Simulation summary

* a-SiO2/largely crystalline HfO2 with a layer of (P,W)O_x, P:W = 50:50: DFT (r2SCAN) (remark: a learned potential made the glass) added thickness 4.156 Å, energy per cation from its crystalline oxide -0.306 eV